crystal & space group & system & functional & density of states within about 0.4 eV of the Fermi level [states/eV per atom] \\
\hline
SrIrZn$_{2}$ & P6$_{3}$/mmc & Au substituting for Zn, site fraction 1/16 & PBEsol & 0.508 \\
A15 Nb$_{3}$Au & - & - & LDA & 1.182 \\
Ti2Ir2Sn & P4/mbm & neutral Ir vacancy, 30-atom cell & HSE12s & 0.318 \\
Hf$_{4}$Ti$_{2}$CN$_{5}$ & P3m1 & neutral Hf vacancy (site 4 of 4), 48-site supercell & HSE06 & 0.234 \\
TiSn2S2SeTe3 & P1 & - & MS-B86bl & 0.424 \\
Pt$_{5}$InBi & P4/mmm & Sb substituting for Bi, site fraction 1/4 & HSE06 & 0.195 \\
Ba2Ni2As2N & P-1 & - & HSE06 & 0.440 \\
B$_{13}$C$_{2}$ & R$\bar{3}$m & In substituting for B (next to 2 C), site fraction 1/26 & SCAN & 0.107 \\